bare Ta(110) surface, F atom (in F3Si; bonded to Si) of reacted SiF4 (split into F3Si (on Ta) and F (on Ta)), coverage 0.81 per nm² / r2SCAN on r2SCAN+rVV10 geometries (remark: other products may be lower) / ground-state q_Bader(F) -0.84 e / Bader atomic charge q(F) in the core-hole final state, hole charge counted -0.06 e / Bader electron gain ΔN of the adsorbate in response to core ionization (overestimates the transferred charge) 0.67
aminated monoclinic HfO2(001), with 3.8 bridging NH2 and 3.8 bridging OH per nm², F atom (in F2N; bonded to N; F-N 1.44 Å) of reacted NF3 (split into F2N (on N) and F (on Hf)), coverage 0.95 per nm² / r2SCAN on r2SCAN+rVV10 geometries (remark: the surface is metastable, as it has a lower form; other products may be lower) / ground-state q_Bader(F) -0.36 e
Si0.5Ge0.5(100)-(2×1) with the dangling bond of every dimer atom saturated by one Cl, F atom (bonded to Ge of the surface) of reacted NF3 (split into FN (on Ge and Si), F (on Si) and F (on Ge)), coverage 0.82 per nm² / r2SCAN on r2SCAN+rVV10 geometries (remark: one random arrangement of the alloy; other products may be lower) / ground-state q_Bader(F) -0.74 e / Bader atomic charge q(F) in the core-hole final state, hole charge counted -0.03 e / Bader electron gain ΔN of the adsorbate in response to core ionization (overestimates the transferred charge) 0.27
rhombohedral LaAlO3 (R-3c), F on O's site next to Sr on La's site, charge 0, atom: F with 2 Al at 2.01 to 2.02 Å, 1 Sr at 2.54 Å and 3 La at 2.75 to 2.91 Å, part of the defect / r²SCAN / F Bader charge q (ground state) -0.91 e